Computed values

| Crystal | Case | Functional | Remark | Energy relative to the most stable structure found for this film [meV per cation] |
|---|---|---|---|---|
| free-standing Hf0.5Zr0.5O2 slab (parent phase: monoclinic P21/c, orientation: (-111), cation layers: 2) | alternately stacked Hf and Zr planes, 2 F replacing one O at a coverage of 4 substitution(s) per 44 Å² cell on each face | r2SCAN+rVV10 | not checked against measurements; it may have no barrier to the lower form; only metastable | 86 |